DFT results

Within r2SCAN ΔSCF on r2SCAN+rVV10 geometries, a Mn atom (in CHMnO2; bonded to O, and to 3 O of the surface) of the adsorbed product of the step O-Mn(EtCp)* + HCOOH → O-Mn(O2CH)* + EtCpH (earlier: Mn(EtCp)2 binds at O-H and loses EtCp as EtCpH) on α-cristobalite SiO2(101) with 4.9 single silanols per nm² (coverage 0.61 per nm²) (remark: not checked against measurements; the product may have lower forms; less sure, as electrons probably drifted into a level that the hole pulls down; about the mean of a spin-split line; less sure for a transition metal in a compound) is found to have a core-level Mn 2p3/2 binding-energy shift (relative to Mn bonded to 8 C in gaseous Mn(MeCp)(CO)3) of 1.27 eV and a final-state (screening) part of the Mn 2p3/2 shift (relative to Mn bonded to 8 C in gaseous Mn(MeCp)(CO)3) of 1.88 eV.